Q: What does DFT-PBE give for MgZnO<sub>2</sub> [P3m1] (+2.4% biaxial strain in the (0001) plane, other dimensions held)?
A: The mean nearest-neighbour distance is 2.028 Å, the shortest Zn nearest-neighbour distance is 2.033 Å and the maximum distance from Zn to its first-shell neighbors is 2.043 Å.